Simulation summary

monoclinic CrCoTlF6 in Cm; r2SCAN+U; absolute local spin moment on Co including SOC: 2.64 Bohr magnetons; absolute local spin moment on Cr including SOC: 2.38 Bohr magnetons